Calculated properties

With DFT (r2SCAN), we obtain for Nb5Sb [No. 65] a Drude plasma frequency of 3.59 eV, a vF,rms of 3.31 ×10⁵ m/s, a product of electrical resistivity ρ and carrier mean free path λ of 14.6 ×10⁻¹⁶ Ω m², an ωp,min of 3.21 eV, a maximum Drude plasma frequency of 4.25 eV and a ρλ product along the best axis of 11.5 ×10⁻¹⁶ Ω m². With DFT (r2SCAN), we obtain for MnPd2Au9 [P4/mmm] a Drude plasma frequency of 5.71 eV, a vF,rms of 8.00 ×10⁵ m/s, a product of electrical resistivity ρ and carrier mean free path λ of 13.4 ×10⁻¹⁶ Ω m², an ωp,min of 5.41 eV, a maximum Drude plasma frequency of 5.86 eV and a ρλ product along the best axis of 12.9 ×10⁻¹⁶ Ω m². With DFT (r2SCAN), we obtain for Sc4PS4 [No. 87] a Drude plasma frequency of 2.96 eV, a vF,rms of 4.95 ×10⁵ m/s, a product of electrical resistivity ρ and carrier mean free path λ of 28.4 ×10⁻¹⁶ Ω m², an ωp,min of 2.89 eV, a maximum Drude plasma frequency of 3.08 eV and a ρλ product along the best axis of 26.8 ×10⁻¹⁶ Ω m². Calculations on MgNiIrSn [No. 119] with DFT (r2SCAN) yield a Drude plasma frequency of 5.63 eV, a vF,rms of 7.38 ×10⁵ m/s, a product of electrical resistivity ρ and carrier mean free path λ of 12.5 ×10⁻¹⁶ Ω m², an ωp,min of 4.40 eV, a maximum Drude plasma frequency of 7.51 eV and a ρλ product along the best axis of 7.12 ×10⁻¹⁶ Ω m². Calculations on VNi2Cu [P4/mmm] with DFT (r2SCAN) yield a Drude plasma frequency of 5.16 eV, a vF,rms of 3.48 ×10⁵ m/s, a product of electrical resistivity ρ and carrier mean free path λ of 7.10 ×10⁻¹⁶ Ω m², an ωp,min of 4.83 eV, a maximum Drude plasma frequency of 5.31 eV and a ρλ product along the best axis of 6.45 ×10⁻¹⁶ Ω m². Calculations on Ca3Au2Ge [No. 65] with DFT (r2SCAN) yield a Drude plasma frequency of 4.23 eV, a vF,rms of 6.25 ×10⁵ m/s, a product of electrical resistivity ρ and carrier mean free path λ of 18.6 ×10⁻¹⁶ Ω m², an ωp,min of 3.12 eV, a maximum Drude plasma frequency of 4.81 eV and a ρλ product along the best axis of 15.2 ×10⁻¹⁶ Ω m². With DFT (r2SCAN), we obtain for Y3MgRh2 [No. 72] a Drude plasma frequency of 2.66 eV, a vF,rms of 3.90 ×10⁵ m/s, a product of electrical resistivity ρ and carrier mean free path λ of 28.5 ×10⁻¹⁶ Ω m², an ωp,min of 2.33 eV, a maximum Drude plasma frequency of 3.12 eV and a ρλ product along the best axis of 21.5 ×10⁻¹⁶ Ω m². Calculations on LaPdCuGa2 [P4/nmm] with DFT (r2SCAN) yield a Drude plasma frequency of 4.84 eV, a vF,rms of 5.03 ×10⁵ m/s, a product of electrical resistivity ρ and carrier mean free path λ of 11.4 ×10⁻¹⁶ Ω m², an ωp,min of 3.59 eV, a maximum Drude plasma frequency of 5.36 eV and a ρλ product along the best axis of 9.10 ×10⁻¹⁶ Ω m².